{"compound": "WGeSi", "space_group": "Cmcm, orthorhombic", "system": "As substituting for Si, sublattice concentration 1/12", "method": "DFT (PBE)", "lattice constant a [Å]": 4.663, "lattice constant b [Å]": 8.097, "lattice constant c [Å]": 4.657, "mean distance from the doped site to its 10 nearest neighbours [Å]": 2.723, "change in volume per atom [%]": 0.678}